Q: What does PBEsol give for Al6BAs7 in R3m, #160 (+0.75% (0001) biaxial strain) (remark: doubtful: the gap is so narrow that the bands may be inverted)?
A: The hole mass (harmonic mean over directions) is 0.164 m_e.

Task: estimate the WC result for Cr4InTe8 in F-43m (spins tetrahedral).
Answer: density of states within about 0.4 eV of the Fermi level 0.433 states/eV per atom, largest spin moment on one atom 2.748 μB and energy relative to the parallel start 74.50 meV per Cr atom

Q: What does HSE06 give for Ba3Au2Hg2Sb4 in P-3m1?
A: The calculated band gap is 0.00 eV.

Q: What does r2SCAN give for AuCu3Sn4 in P-3m1, #164?
A: The volume is 19.7 Å³ per atom.

Q: What does r2SCAN give for Ga3InAlN5 in R3m, #160?
A: The mean electron effective mass is 0.27 electron masses.

Task: estimate the MS-B86bl result for In2PbFeCl6 in R-3, #148 (-1.6% [11-20] uniaxial strain).
Answer: net magnetic moment 0.40 μB per atom

In experiments on ZrSiO4 (scheelite type, I41/a) at ambient pressure, the density is 5.19 g/cm³. In experiments on ZrSiO4 (scheelite, I41/a), a = 4.734, c = 10.481 Å (quenched from high pressure, X-ray diffraction).
Task: estimate the HSE06 result for reidite (ZrSiO4) (under 8 GPa).
Answer: lattice constant a 4.692 Å, lattice constant c 10.34 Å, density 5.346 g/cm³, mean distance to the nearest neighbour 1.720 Å, shortest distance from Si to its first shell of neighbours 1.638 Å and longest distance from Si to its first shell of neighbours 1.638 Å

Q: What does HSE06 give for Ba2AgCu4Sb3 in P-4m2, #115 (remark: doubtful: it includes the strain energy of another functional's geometry)?
A: The formation energy is -0.54 eV per atom.

Task: estimate the HSE06 result for Sc4PtNi2Ga in R-3m.
Answer: bulk modulus 113 GPa

Task: estimate the PET-OMat-S (machine-learned potential) result for KYCl2Br2 in R3m (remark: without LO-TO splitting).
Answer: highest zone-center phonon frequency 234 cm⁻¹

Q: What does rSCAN give for Ba2Zn7Cd in P-4m2, #115?
A: The density of states within about 0.2 eV of the Fermi level is 0.676 states/eV per atom.

Task: estimate the LDA result for LaAsO3 in R3m, #160 (in the LuAsO3 lattice).
Answer: elastic constant C11 158.9 GPa, elastic constant C12 297.0 GPa, elastic constant C13 120.2 GPa, elastic constant C33 -2.90 GPa and elastic constant C44 -17.06 GPa